- LaNi₂Pt₃ in P6/mmm: DFT (r2SCAN) B 173 GPa